rutile NiF<sub>2</sub> (P4<sub>2</sub>/mnm), (001)-oriented surface, d<sub>slab</sub> = 6.1 Å by MACE-MPA-0 (machine-learned potential) → surface energy σ 1.3 J/m^2